[r2SCAN+U+rVV10] Cs4Ni3PdCl12 (Im-3m, #229): mean atomic volume = 24.2 Å3/atom
[DFT (r2SCAN)] BaNi(CO3)2 (R-3c, #167): largest atomic magnetic moment = 1.69 μ_B, magnetization = 0.00 T, energy of the lowest non-ferromagnetic order relative to the ferromagnetic state = -4 meV per magnetic atom
[hybrid DFT (HSE06)] Rb2AgGaBr6 (I4/m, #87): calculated bandgap energy = 1.47 eV
[DFT (r2SCAN)] UTa2B6 (P6/mmm, #191): largest atomic magnetic moment = 1.01 μ_B, magnetization = 0.15 T, modulus of the electron spin polarization P(EF) = 28 %, energy of the lowest non-ferromagnetic order relative to the ferromagnetic state = 7 meV per magnetic atom
[r2SCAN+U] YMn2AsF4 (Pmm2): enthalpy of formation = -2.49 eV per atom
[DFT (r2SCAN)] Li2InAlS4 (I-4, #82): enthalpy of formation = -1.30 eV per atom
[DFT (r2SCAN)] RbLaS2 (P-3m1, #164): enthalpy of formation = -2.13 eV per atom
[r2SCAN+U] LiNiO2 (P21/c): relative mass loss Δm/m0 for the first O2 release step = 8.2 %
[r2SCAN+U+V (U and V by linear response)] Li3Fe2V3O8 (C2/m, #12): r2SCAN+U+V max. site moment = 3.52 μ_B
[DFT (PBE)] CaPd2Tl (P63/mmc, #194): mean atomic volume = 21.3 Å3/atom
[DFT (r2SCAN)] GdWRu4Si3 (P4/nmm, #129): enthalpy of formation = -0.65 eV per atom
[hybrid DFT (HSE06)] Bi4O5Se (C2/c): calculated bandgap energy = 1.32 eV